Compound & Space group & Case & Functional & Remark & Result \\
\hline
cubic La2O3 & Ia-3 & Ca on La's site, on the 24d site with 6 O neighbours at a mean 2.45 Å & DFT-HSE06 & - & r$_{min}$(Ca–O), charge state q = +2 2.20 Å; calcium displacement from the lattice site in the +2 charge state 0.53 Å; r$_{min}$(Ca–O), charge state q = +1 2.34 Å; calcium displacement from the lattice site in the +1 charge state 0.26 Å; r$_{min}$(Ca–O), charge state q = -1 2.44 Å; calcium displacement from the lattice site in the -1 charge state 0.02 Å \\
ferroelectric LiTaO3 & R3c & Ca on Li's site & DD-RSH-CAM & this charge state isn't settled & r$_{min}$(Ca–O), charge state q = +1 2.18 Å; calcium displacement from the lattice site in the +1 charge state 0.28 Å; r$_{min}$(Ca–O), charge state q = 0 2.19 Å; calcium displacement from the lattice site in the 0 charge state 0.22 Å \\